Computed values

* As at the Σ17 (530)[001] symmetric tilt boundary in bcc Mo, substituted for the most compressed Mo atom, one solute atom per 0.87 nm² of grain boundary: DFT (r2SCAN) (remark: this method missed its lab check) dopant or impurity segregation energy, bulk Mo substitutional site as zero (negative if trapped) -0.85 eV